HSE run on V5Se2S2 in C2/m, no. 12 (remark: doubtful: it includes the strain energy of another functional's geometry) finished: mixing enthalpy with respect to I4/m V5Se4 and I4/m V5S4 = -2.827 meV per atom